Simulation summary

We ran LDA on BiO6Pb2Ta (P4/mmm) and found that its density of states N(E) averaged over approximately EF ± 0.2 eV is 0.215 states/eV per atom. We ran LDA on NbNiSi (F-43m) (-0.75% biaxial strain parallel to (111)) and found that its atomic volume is 14.3 Å3/atom.